Calculated properties

diamond cubic elemental silicon, Nb_Si defect, charge 0, spin 1/2, about D2d symmetry, nucleus: Si with 4 Si at 2.34 to 2.36 Å, 3.88 Å from the atom with the most spin, mean of 8 alike
functional: DD-PBE0 on HSE06 geometries
∫(ρ↑ − ρ↓) dV over the atom's Voronoi cell: 0.011 electrons